Computed values

Within hybrid DFT (HSE06), N at O's lattice site in an m-HfO2(010) stack between TiN(001) electrodes (3-fold Hf-coordinated site in m-HfO2, 4.3 Å from the electrode's outermost plane at interface 1, 9.4×10¹³ cm⁻²) (remark: one site in one model; includes another atom's leaving its site; includes a wider rearrangement of the stack; not checked against measurements) is found to have a formation energy at the electrode's Fermi level (against N2 molecules and O2 molecules) of 1.74 eV. Si doping on the Al site in an amorphous Al2O3 capacitor stack with Mo(110) electrodes on both sides (amorphous Al2O3 region, 3.1 Å away from the last atomic plane of the electrode at interface 1, bonded to 4×O, 8.9×10¹³ cm⁻²) was studied in DFT-PBEsol (remark: one site in one model; not checked against measurements), where its formation energy at the electrode's Fermi level (against Si and fcc Al) equals 1.37 eV.